Formula & Space group & Functional & Remark & Energy of mixing ΔE_mix (reference states: Ga₄BAs₅ and Al₄BAs₅, both in space group R3m) [meV atom⁻¹] \\
\hline
Al5Ga3B2As10 & R3m & GGA-PBE & doubtful: the cell and its end members may not have kept one structure & 2.421 \\